Relaxed structures from a DFT study of the aqueous oxidation of the Ge-Ge bond of GeH3-GeH3 (a cluster model of germanium) by peracetic acid with HF; 3 further explicit waters, its parts already together, one-step oxidation

They can include metastable forms and fragments. Learned potentials proposed many of the starting structures.

The reactants' complex (2 C, 1 F, 2 Ge, 17 H and 6 O atoms, singlet), relaxed in B3LYP-D4 in a continuum of water:
28
pbc="F F F"
Ge 2.965 -0.273 1.026
Ge 2.735 1.704 -0.373
O -1.17 -1.431 0.567
O -0.475 -1.897 -0.588
C -0.077 -0.911 -1.426
C 0.774 -1.471 -2.522
O -0.367 0.258 -1.28
F -3.838 1.542 0.578
O -3.606 -1.035 -0.243
O -0.444 0.395 2.634
O -1.482 1.895 0.637
H 1.938 -1.359 0.667
H 2.765 0.104 2.511
H 4.378 -0.874 0.874
H 2.684 1.325 -1.866
H 3.949 2.634 -0.157
H 1.461 2.493 -0.017
H -2.13 -1.312 0.246
H 0.51 -0.977 -3.467
H 0.671 -2.56 -2.609
H 1.821 -1.225 -2.282
H -3.82 -0.122 0.055
H -1.11 1.323 -0.075
H -4.256 -1.61 0.192
H 0.496 0.535 2.827
H -0.463 -0.354 2.005
H -2.799 1.714 0.621
H -1.109 1.49 1.464

The products' complex (2 C, 1 F, 2 Ge, 17 H and 6 O atoms, singlet), relaxed in B3LYP-D4 in a continuum of water:
28
pbc="F F F"
Ge -3.084 1.13 1.247
Ge -1.724 -1.837 1.183
O -1.782 -0.057 0.747
O 2.198 -1.108 0.547
C 2.257 -1.429 -0.725
C 3.148 -2.602 -1.016
O 1.633 -0.828 -1.604
F -0.619 2.662 -2.128
O -0.807 0.335 -1.709
O 0.764 0.88 1.275
O 1.188 3.175 -0.172
H -2.959 1.325 2.766
H -2.743 2.396 0.452
H -4.433 0.511 0.85
H -3.173 -2.346 1.176
H -1.076 -1.929 2.572
H -0.859 -2.462 0.082
H 0.103 -0.049 -1.625
H 2.729 -3.496 -0.527
H 4.146 -2.43 -0.586
H 3.223 -2.774 -2.096
H -0.709 1.615 -1.941
H -1.226 0.194 -0.815
H 1.602 -0.289 0.747
H -0.174 0.624 1.112
H 0.909 1.712 0.759
H 0.527 3.106 -0.896
H 0.941 3.97 0.324
